Computed values

Formula & Symmetry & measured & Theory & Cohesive energy from auxiliary-field quantum Monte Carlo [eV per atom] & Relative correlation contribution to the cohesive energy [%] \\
\hline
ordered In₀.₂₅Al₀.₇₅N & Cm & - & AFQMC on cohesion (with the RPA's size correction) & 5.27 & 39 \\
AgZn₂InS₄ & I4̄2m & - & AFQMC on cohesion (with the RPA's size correction) & 3.32 & 41 \\
Si₃PCl & P2₁/m & - & AFQMC on cohesion (with the RPA's size correction) & 4.20 & 40 \\
CdAs₂ & I4₁22 & - & AFQMC on cohesion (with the RPA's size correction) & 2.41 & 70 \\
NaLiS & P4/nmm & - & AFQMC on cohesion (with the RPA's size correction) & 3.30 & 31 \\
MgZrO₃ & R3c & - & AFQMC on cohesion (with the RPA's size correction) & 6.62 & 31 \\
SrZrNSF & P4/nmm & - & AFQMC on cohesion (with the RPA's size correction) & 6.01 & 32 \\
Y2ScZrO5N & P-6m2 & - & AFQMC on cohesion (with the RPA's size correction) & 7.17 & 30 \\
BaPbZr₂O₆ & Imm2 & - & AFQMC on cohesion (with the RPA's size correction) & 6.59 & 36 \\
Li₂SiTeO₆ & R3 & - & AFQMC on cohesion (with the RPA's size correction) & 4.77 & 43 \\
ilmenite-type LiAsO₃ & - & - & AFQMC on cohesion (with the RPA's size correction) & 4.37 & 50 \\
zinc-blende BP & F-43m & cohesive energy = 5.2 eV per atom (zincblende) & AFQMC on cohesion (with the RPA's size correction) & 5.26 & 35 \\
AgIn(SeO₄)₂ & C2/m & - & AFQMC on cohesion (with the RPA's size correction) & 3.64 & 59 \\
TlAg2AsS4 & I-42m & - & AFQMC on cohesion (with the RPA's size correction) & 3.15 & 55 \\
chalcopyrite CuBS₂ & - & - & AFQMC on cohesion (with the RPA's size correction) & 4.42 & 44 \\
γ-Si3N4 & Fd-3m & Si3N4 (hexagonal): cohesive energy = 5.93 eV per atom (atomization energy from thermochemical data at 298 K) & AFQMC on cohesion (with the RPA's size correction) & 5.97 & 41 \\